DFT results

We ran DFT (r2SCAN) on vaterite-type gadolinium orthoborate in C2/c, No. 15 (remark: without LO-TO splitting) and found that its highest optical phonon frequency at Γ is 1186 cm-1.